Simulation summary

Within DD-PBE0 on HSE06 geometries, Ge substituting for La in A-type La₂O₃ (charge 0, spin 1/2, about C3v symmetry, nucleus: La with 7 O at 2.38 to 2.76 Å, 5.22 Å from the atom with the most spin, mean of 3 alike) (remark: this charge is never the stable one) is found to have a net spin on the atom (in its Voronoi cell) of 0.001 electrons.
Within PBEsol on HSE06 geometries, Ba on Hf's site next to Ta on Hf's site in monoclinic HfO2 (P21/c) (charge -2, spin 1/2, about C1 symmetry, nucleus: Ba with 7 O at 2.36 to 2.59 Å, part of the defect, 3.35 Å from the atom with the most spin) is found to have a net spin on the atom (in its Voronoi cell) of 0.002 electrons.
Within HSE06 hybrid DFT, vanadium substituting for Si adjacent to P substituting for C in 4H-SiC (4H polytype, charge +1, spin 1/2, on the quasi-cubic site of C and the quasi-cubic site of Si, about Cs symmetry, nucleus: P with 3 Si at 2.17 Å and 1 V at 2.31 Å, part of the defect, 2.31 Å from the atom with the most spin) is found to have a net spin on the atom (in its Voronoi cell) of -0.005 electrons, a net s spin on the atom (in its PAW sphere) of -0.004 electrons, a net p spin on the atom (in its PAW sphere) of -0.014 electrons and a net d spin on the atom (in its PAW sphere) of 0.006 electrons.
F on O's site next to Hf on Al's site in alpha-Al2O3 (R-3c) (charge -1, spin 1/2, about C1 symmetry, nucleus: Hf with 5 O at 2.05 to 2.37 Å and 1 F at 2.11 Å, part of the defect and with the most spin) was studied in HSE06 hybrid DFT, where its net spin on the atom (in its Voronoi cell) equals 0.508 electrons, its net s spin on the atom (in its PAW sphere) equals 0.004 electrons, its net p spin on the atom (in its PAW sphere) equals 0.010 electrons and its net d spin on the atom (in its PAW sphere) equals 0.422 electrons.
Within DD-PBE0 on HSE06 geometries, Cd substituting for Si in zinc-blende SiGe (an ordered alloy, charge 0, spin 1, about C3v symmetry, nucleus: Cd with 4 Ge at 2.50 to 2.60 Å, part of the defect, 2.6 Å from the atom with the most spin) (remark: the ground state is unsure; probably depends on the cell's size) is found to have a net spin on the atom (in its Voronoi cell) of 0.172 electrons.
A Hf vacancy defect adjacent to Ti substituting for Hf in hafnon (HfSiO₄) (charge -1, spin 1/2, about C1 symmetry, nucleus: Hf with 8 O at 1.97 to 2.36 Å, 2.36 Å from the atom with the most spin) was studied in r²SCAN on HSE06 geometries (remark: this charge is never the stable one), where its net spin on the atom (in its Voronoi cell) equals -0.008 electrons.
Ir on Ga's site in wurtzite GaN (P63mc) (charge +1, spin 1/2, about Cs symmetry, nucleus: Ir with 4 N at 1.97 to 2.00 Å, part of the defect and with the most spin) was studied in PBEsol on HSE06 geometries, where its net spin on the atom (in its Voronoi cell) equals 0.506 electrons.
Y substituting for Zr adjacent to C substituting for O in HfZrO₄ (Pc) (polar orthorhombic phase, Hf and Zr in alternate (001) planes, charge 0, spin 1/2, on the O site with 2 Hf and 1 Zr at a mean 2.11 Å, about C1 symmetry, nucleus: Y with 7 O at 2.16 to 2.99 Å and 1 C at 2.52 Å, part of the defect, 2.52 Å from the atom with the most spin) was studied in DD-PBE0 on HSE06 geometries (remark: this charge is never the stable one), where its net spin on the atom (in its Voronoi cell) equals 0.050 electrons.
Within PBEsol on HSE06 geometries, Ni on Ti's site in tetragonal SrTiO3 (I4/mcm) (charge -1, spin 1/2, about C1 symmetry, nucleus: Ti with 6 O at 1.84 to 2.04 Å, 3.88 Å from the atom with the most spin, mean of 2 alike) (remark: some of the distortion may be the host's own) is found to have a net spin on the atom (in its Voronoi cell) of 0.020 electrons.
Within PBEsol on HSE06 geometries, S on N's site next to Ti on Al's site in wurtzite AlN (P63mc) (charge 0, spin 1, about C3v symmetry, nucleus: Ti with 4 N at 2.04 to 2.42 Å and 1 S at 2.35 Å, part of the defect and with the most spin) is found to have a net spin on the atom (in its Voronoi cell) of 1.319 electrons.
Ti on Ga's site in zinc-blende GaAs (F-43m) (charge -1, spin 1, about Td symmetry, nucleus: Ga with 4 As at 2.42 to 2.47 Å, 4.03 Å from the atom with the most spin, mean of 12 alike) was studied in r²SCAN on HSE06 geometries, where its net spin on the atom (in its Voronoi cell) equals 0.013 electrons.
Substitutional Sn adjacent to substitutional Au in diamond cubic Si (charge +1, spin 1, about C3v symmetry, nucleus: Si with 3 Si at 2.34 to 2.36 Å and 1 Au at 2.42 Å, 2.42 Å from the atom with the most spin, mean of 3 alike) was studied in PBEsol on HSE06 geometries (remark: the ground state is unsure), where its net spin on the atom (in its Voronoi cell) equals 0.192 electrons.
C substituting for O adjacent to C substituting for O in monoclinic ZrO₂ (charge -1, spin 1/2, on the O site with 4 Zr at a mean 2.21 Å and the O site with 3 Zr at a mean 2.09 Å, about C1 symmetry, nucleus: Zr with 6 O at 2.11 to 2.21 Å and 1 C at 2.41 Å, 2.95 Å from the atom with the most spin) was studied in HSE06 hybrid DFT (remark: this charge is never the stable one), where its net spin on the atom (in its Voronoi cell) equals 0.069 electrons, its net s spin on the atom (in its PAW sphere) equals 0.010 electrons, its net p spin on the atom (in its PAW sphere) equals 0.003 electrons, its net d spin on the atom (in its PAW sphere) equals 0.041 electrons and its net f spin on the atom (in its PAW sphere) equals 0.001 electrons.
Substitutional S adjacent to substitutional Mg in cubic C (Fd-3m) (charge -1, spin 1/2, about Cs symmetry, nucleus: C with 3 C at 1.50 to 1.52 Å and 1 S at 1.84 Å, 1.84 Å from the atom with the most spin) was studied in r²SCAN on HSE06 geometries (remark: this charge is never the stable one; probably depends on the cell's size), where its net spin on the atom (in its Voronoi cell) equals 0.142 electrons.
Within DD-PBE0 on HSE06 geometries, N substituting for O adjacent to N substituting for O in rutile SnO₂ (P4₂/mnm) (charge -1, spin 1/2, about Cs symmetry, nucleus: Sn with 6 O at 2.04 to 2.07 Å, 4.7 Å from the atom with the most spin) is found to have a net spin on the atom (in its Voronoi cell) of -0.001 electrons.
Bi on Ge's site next to C on Ge's site in diamond-cubic Ge (Fd-3m) (at the measured lattice, charge 0, spin 1/2, about C3v symmetry, nucleus: Ge with 4 Ge at 2.44 to 2.46 Å, 3.65 Å from the atom with the most spin, mean of 3 alike) was studied in PBEsol on HSE06 geometries, where its net spin on the atom (in its Voronoi cell) equals 0.013 electrons.